BaWAs3 in C2/m, at 4.5 GPa by r2SCAN meta-GGA => average DOS within approximately ±0.2 eV of the Fermi level 0.309 states/eV per atom
infinite-layer CuCaO₂ by SOGGA => average DOS within approximately ±0.2 eV of the Fermi level 0.176 states/eV per atom, average vF 6.680 10⁵ m/s